Formula & Space group & Case & Theory & Remark & Binding energy E$_{b}$ of one inserted V atom [eV] \\
\hline
ordered In$_{0.5}$Al$_{0.5}$O & R$\bar{3}$m & vanadium interstitial & r2SCAN & may include the filling of a band, with the framework broken & -2.08 \\